Calculated properties

scheelite WCaO$_{4}$, (101)-oriented surface, film thickness 4.7 Å; HSE; ⟨d$_{NN}$⟩ 1.848 angstrom; z$_{max}$ − z$_{min}$ of the slab's atomic positions 4.320 angstrom; shortest interatomic distance d$_{min}$ 1.752 angstrom
NiCaBa in P2$_{1}$/m, (010)-oriented surface, film thickness 4.2 Å; r²SCAN; ⟨d$_{NN}$⟩ 2.612 angstrom; z$_{max}$ − z$_{min}$ of the slab's atomic positions 2.474 angstrom; shortest interatomic distance d$_{min}$ 2.240 angstrom